At the r²SCAN level, hexagonal La3AgSnS7 (lanthanum silver tin sulfide) (space group P63) shows a theoretical minimum direct band gap of 2.42 eV and a theoretical band gap in the presence of spin-orbit coupling of 2.38 eV.

At the r2SCAN+rVV10 level, monoclinic BiTeI (bismuth telluride iodide) (space group P21/m) shows a theoretical minimum direct band gap of 1.66 eV and a theoretical band gap in the presence of spin-orbit coupling of 0.45 eV. Measurements on BiTeI (P-3m1) find a band gap of 0.38 eV. Measurements on BiTeI (P3m1) find an optical gap of 0.46 eV (light polarised E parallel to c, possibly direct transition).

At the r2SCAN+rVV10 level, monoclinic H2TeO4 (metatelluric acid) (space group P21/c) shows a theoretical minimum direct band gap of 2.65 eV and a theoretical band gap in the presence of spin-orbit coupling of 2.66 eV.

At the r2SCAN+rVV10 level, monoclinic Cd2ZnTe3 (cadmium zinc telluride) (space group Cc) shows a theoretical minimum direct band gap of 1.34 eV and a theoretical band gap in the presence of spin-orbit coupling of 1.08 eV.